DFT results

| Crystal | Space group | System | Theory | Remark | Highest zone-center phonon frequency [cm-1] |
|---|---|---|---|---|---|
| Cs2SCl6 | Fm-3m | - | vdW-DF-C09 | without LO-TO splitting | 358 |
| Mg2CuGaSe4 (magnesium copper gallium selenide) | I-42m, no. 121 | - | PET-OMAD-S (machine-learned potential) | without LO-TO splitting | 298 |
| hexagonal magnesium boronitride | - | - | PBEsol | without LO-TO splitting | 1811 |
| Co-Pt-Ni compound CoPt2Ni | P2/m, no. 10 | +1.2% biaxial strain in the (001) plane | PBEsol | without LO-TO splitting | 246 |
| Mg2CdHgZn2Te6 | P2, no. 3 | -2.4% biaxial strain in the (001) plane | HSE06 | without LO-TO splitting | 282 |
| ordered Cs0.25Rb0.5K0.25H | P4/mmm, no. 123 | -4.5% biaxial strain in the (001) plane | r2SCAN | without LO-TO splitting | 762 |
| beta-NiMn | - | -0.8% uniaxial strain along [110] | PET-OMat-S (machine-learned potential) | without LO-TO splitting | 245 |
| pyrite-type zinc dioxide | - | +2% biaxial strain in the (001) plane | PBEsol | without LO-TO splitting | 859 |